Simulation summary

wurtzite ZnTe in P63mc
functional: PBEsol
remark: doubtful
low-frequency dielectric constant: 10.9
experiment: ZnTe (zincblende, F-43m): static permittivity 10.38

Al5GaN6 in P31m
functional: mBJ
conduction-band effective mass: 0.32 m₀

double perovskite TaGaSr2O6 in Fm-3m
functional: PBEsol
E_f: -2.88 eV/atom

ordered In1.5Ga0.5O3 in R3
functional: r2SCAN+rVV10
conduction-band effective mass: 0.20 m₀

wurtzite GaAs
functional: HSE06
calculated Eg: 1.42 eV
experiment: GaAs (phase not stated): band gap 1.4 eV (n+ layer, rounded value)

ordered Sn0.5Si0.5C in P3m1
functional: PET-MAD-S 1.6 (machine-learned potential)
VRH shear modulus G: 119.3 GPa
VRH-averaged elastic modulus E: 290.9 GPa
C11: 341.9 GPa
C12: 101.8 GPa
C13: 61.44 GPa
C33: 424.1 GPa

AlAuLu2Se5 in P3m1, at 0.5 GPa
functional: rev-vdW-DF2
atomic volume: 23.5 Å^3/atom

Al2YLaO6 in I-42m, +1% biaxial strain in the (100) plane
functional: PBEsol
unit-cell parameter c: 7.613 Å
density: 5.939 g/cm3
average nearest-neighbor distance ⟨dNN⟩: 2.002 Å
min. O–1NN distance: 1.898 Å
longest O bond length in the first coordination shell: 1.909 Å
strain perpendicular to the (100) plane: -0.628 %

K2PtCl6-type TiRb2Cl6
functional: r²SCAN
density: 2.883 g/cm3
average nearest-neighbor distance ⟨dNN⟩: 2.613 Å
a: 9.980 Å
avg. NN distance at the Ti site (6 neighbors): 2.351 Å
experiment: density 2.92 g/cm³ (298 K), a = 9.94 Å (K2PtCl6 type (J1_1))

ordered Sn0.25Si0.75O2 in P3m1
functional: PBE
remark: doubtful: it includes the strain energy of another functional's geometry
E_f: -2.32 eV/atom

ordered CuGa0.5Al0.5O2 in C2/m
functional: mBJ
conduction-band effective mass: 0.62 m₀

GaLiTe2, isolated sheet
functional: PBE+D3
remark: doubtful
average DOS within approximately ±0.2 eV of the Fermi level: 0.306 states/eV per atom

CaLaGaO4 in I4mm
functional: PBE
E_f: -2.69 eV/atom

YScAl2N4 in C2/m
functional: PET-OMAD-S (machine-learned potential)
atomic volume: 10.5 Å^3/atom

ordered ZnS0.875Te0.125 in P3m1, +2.4% uniaxial strain along [11-20]
functional: PBEsol
energy difference ΔE with respect to the unstrained lattice: 3.008 meV/atom
uniaxial tensile stress (negative in compression): 2.061 GPa

RuTiNb2O8 in P2/m
functional: TPSS
net spin moment: 0.04 μB per atom

ordered HgS0.5Se0.5 in Cm, +2.4% biaxial strain in the (010) plane
functional: PBEsol
energy difference ΔE with respect to the unstrained lattice: 6.978 meV/atom
average in-plane stress (tensile positive): 1.750 GPa

ordered GaSe0.75S0.25 in P3m1
functional: PBE+D3(BJ)
E_f: -0.60 eV/atom

ordered Cd0.5Zn0.5S0.2Te0.8 in Cm, +1% biaxial strain in the (100) plane
functional: PBEsol
conduction-band effective mass: 0.08 m₀

Al2MnRu in P4/mmm
functional: SevenNet-0 (machine-learned potential)
C44: 102.6 GPa
Hill-averaged Poisson ratio: 0.269
longitudinal sound speed in the polycrystalline material: 5.280 km s⁻¹
transverse elastic wave velocity in the polycrystal: 2.968 km s⁻¹
Debye temperature (elastic): 413.7 K

Mo3SnS5Se3 in P3m1
functional: optB88-vdW
remark: doubtful: the gap is so narrow that the bands may be crossed or inverted
calculated Eg: 0.02 eV

ordered Mo0.5W0.5N in P-6m2
functional: PBEsol
a: 2.849 Å
unit-cell parameter c: 11.41 Å
density: 12.74 g/cm3
average nearest-neighbor distance ⟨dNN⟩: 2.156 Å
min. W–1NN distance: 2.143 Å
longest W bond length in the first coordination shell: 2.184 Å

PbCl2, isolated sheet, on the lattice of PbBr2
functional: r²SCAN
ionization potential (IP): 7.54 eV

TiZrHfN3 in P3m1, -2.4% biaxial strain in the (0001) plane
functional: PBEsol
calculated Eg: 0.00 eV

α-AlF3 in R-3c
functional: PBE
remark: doubtful
directional harmonic mean hole mass ⟨1/mh*⟩⁻¹: 3.284 m₀

TaNbCN in P3m1, +1.2% biaxial strain in the (11-20) plane
functional: PET-OMat-S (machine-learned potential)
atomic volume: 14.0 Å^3/atom

SbInS2Te in Imm2
functional: PBE
remark: doubtful: the gap is so narrow that the bands may be inverted
directional harmonic mean hole mass ⟨1/mh*⟩⁻¹: 0.693 m₀

Mo3TaN4 in R-3m, at 12 GPa
functional: PBEsol
calculated Eg: 0.00 eV

NbKS3 in R3m, -0.75% uniaxial strain along [0001]
functional: PBE
calculated smallest direct gap: 1.391 eV

Ti3Ta2Si in P63/mmc
functional: PET-OMat-S (machine-learned potential)
remark: doubtful: it relaxed to a cell whose proportions differ from the given one's by over 8%
atomic volume: 16.8 Å^3/atom

calcite-type FeBO3, +1.6% uniaxial strain along [0001]
functional: r²SCAN
remark: not the ground state
strain averaged over the two transverse directions: -0.347 %

VCl2 in C2/m
functional: LDA
directional harmonic mean hole mass ⟨1/mh*⟩⁻¹: 2.400 m₀
largest atomic spin magnetic moment: 2.870 μB